DFT results

- C$_{14}$H$_{12}$F$_2$MgO$_6$ (No. 14): r²SCAN+rVV10 stiffness coefficient c$_{46}$ 3.0 GPa